Calculated properties

elementary step CH₃CH₂CH₂C* + * → CH₃CH₂CHC* + H* on Rh(100) / rev-vdW-DF2 (remark: this method missed its lab check) / forward activation barrier from the adsorbed reactant: 0.59 eV
Ir(CH₂CH)(C₂H₄)(a) → Ir(C₂H₄)(a) + CH₂CH(a) on the iridium (100) surface / r²SCAN+rVV10//rev-vdW-DF2 (remark: the same calculation in rev-vdW-DF2 missed its lab check) / forward activation barrier from the adsorbed reactant: 0.22 eV
the reaction HCHO* → CH2* + O* on Ru(0001) precovered with 0.6 cymene per nm², 1.59 nm² cell, cymene: p-cymene / RPBE//rev-vdW-DF2 / forward activation barrier from the adsorbed reactant: 0.92 eV / reverse reaction barrier with respect to separately adsorbed products: 1.96 eV
MoO₂Br₂(ads) → MoO₂Br(ads) + Br(ads) on Mo(321) at an Al precoverage of 5.4 nm⁻², slab cell with a surface area of 1.11 nm² / optB88-vdW//rev-vdW-DF2 (remark: the same calculation in rev-vdW-DF2 missed its lab check on clean surfaces' barriers; it may split as it lands) / forward activation barrier from the adsorbed reactant: 0.43 eV
the reaction Ni(iPr-amd)2* → Ni(iPr-amd)* + iPr-amd* on Al/Ni-terminated NiAl(110) precovered with 8.5 H per nm², 1.64 nm² cell, iPr-amd: N,N'-diisopropylacetamidinate / rev-vdW-DF2 (remark: this method missed its lab check on clean surfaces' barriers; the barrier may be far too high, as the path may not begin at the reactant's lowest pose; the surface itself rearranges; DFT didn't follow the whole path) / forward activation barrier from the adsorbed reactant: 0.52 eV
bond-breaking step SiBr₃CH₃* → SiBr₃* + CH₃* on the Mo/Si-terminated (110) slab of tetragonal MoSi₂ / RPBE//rev-vdW-DF2 / forward activation barrier from the adsorbed reactant: 1.69 eV / saddle-point energy with respect to the gaseous reactant: 0.96 eV
Si₂H₆(ads) → SiH₃SiH₂(ads) + H(ads) on Si-terminated PtSi(011), axes b < a < c, at an F precoverage of 5.1 nm⁻², slab cell with a surface area of 1.58 nm² / rev-vdW-DF2 (remark: this method missed its lab check on clean surfaces' barriers; it may split as it lands) / forward activation barrier from the adsorbed reactant: 0.36 eV